Simulation summary

Formula & Space group & experiment & Functional & Result \\
\hline
Hf$_4$TiRu$_5$ & P4/mmm & - & r²SCAN & average Bader volume of Hf 12.7 Å^3; average Bader volume of Ti 9.6 Å^3; average Bader volume of Ru 20.7 Å^3 \\
CaNi5Ge3 & P4/mbm & - & r²SCAN & (ρλ)_max (worst transport axis) 49.5 ×10⁻¹⁶ Ω m² \\
Li2AgLaBr6 & R3 & - & r2SCAN+rVV10 & theoretical direct gap E$_g$^dir 3.58 eV \\
C$_{12}$H$_{14}$CoN$_4$O$_6$ & P$\bar{1}$ & - & r2SCAN+rVV10 & average Bader volume of Co 9.2 Å^3; average Bader volume of C 8.4 Å^3; average Bader volume of O 16.2 Å^3; average Bader volume of N 14.2 Å^3; average Bader volume of H 5.0 Å^3 \\
Cr$_8$Mn & I4/mmm & - & r²SCAN & nearest-neighbour Cr–Cr distance 2.56 Å; minimum Cr–Mn interatomic distance 2.58 Å \\
trirutile-type Li$_2$TiF$_6$ & - & - & r²SCAN & 11 component of the elastic stiffness tensor in Voigt notation 91.6 GPa; 12 component of the elastic stiffness tensor in Voigt notation 53.4 GPa; 13 component of the elastic stiffness tensor in Voigt notation 28.7 GPa; 33 component of the elastic stiffness tensor in Voigt notation 110 GPa; 44 component of the elastic stiffness tensor in Voigt notation 31.8 GPa; 66 component of the elastic stiffness tensor in Voigt notation 49.1 GPa \\
Co2SbP & Pmmn & - & r²SCAN & minimum Co–P interatomic distance 2.21 Å; minimum Co–Sb interatomic distance 2.58 Å \\
Ti$_4$ZnInO$_2$ & P$\bar{6}$m2 & - & r²SCAN & average Bader volume of Ti 11.2 Å^3; average Bader volume of Zn 20.2 Å^3; average Bader volume of In 23.3 Å^3; average Bader volume of O 10.2 Å^3 \\
K3Cd2PdF9 & P-3m1 & - & r2SCAN shifted to the HSE06 gap & threshold energy for direct absorption of 1 per micrometer 3.84 eV; theoretical onset energy in excess of the band gap E$_g$ 0.17 eV; threshold energy for direct absorption of 10 per micrometer 4.10 eV; direct contribution to the absorption coefficient at 589 nm 0.00 per μm; ideal solar cell efficiency for a 0.5 μm thick absorber with direct absorption only 0.2 % \\
LaRh$_2$Ga$_2$ & I4/mmm & - & r²SCAN & average Bader volume of La 21.6 Å^3; average Bader volume of Rh 20.3 Å^3; average Bader volume of Ga 16.0 Å^3 \\
Na$_4$B$_2$O$_5$ & C2/c & - & r²SCAN & 11 component of the elastic stiffness tensor in Voigt notation 147 GPa; 12 component of the elastic stiffness tensor in Voigt notation 45.1 GPa; 13 component of the elastic stiffness tensor in Voigt notation 46.7 GPa; 22 component of the elastic stiffness tensor in Voigt notation 117 GPa; 23 component of the elastic stiffness tensor in Voigt notation 34.9 GPa; 33 component of the elastic stiffness tensor in Voigt notation 57.4 GPa \\
CrF$_3$ & Pm$\bar{3}$m & CrF3 (R-3c): density = 3.8 g/cm³ (288 to 298 K) & r2SCAN+U & E$_{hull}$ 34 meV per atom; density 3.27 g/cm3 \\
MgTaCo2 & Fm-3m & - & r²SCAN & average net Bader charge per Mg atom 1.58 e; average net Bader charge per Ta atom 0.76 e; average net Bader charge per Co atom -1.17 e \\
Ta$_2$Cr$_3$Co & R$\bar{3}$m & - & r²SCAN & local magnetic moment on Cr 0.59 Bohr magnetons; local magnetic moment on Co 1.62 Bohr magnetons \\
Fe$_2$RhSi & P4mm & - & r²SCAN & nearest-neighbour Fe–Fe distance 2.43 Å; minimum Fe–Si interatomic distance 2.43 Å; minimum Rh–Si interatomic distance 2.49 Å \\
LiLu$_2$IrO$_6$ & P2$_1$/c & - & r²SCAN & magnitude of the Lu quadrupole coupling constant 1799 MHz; highest-frequency Lu NQR line 356 MHz \\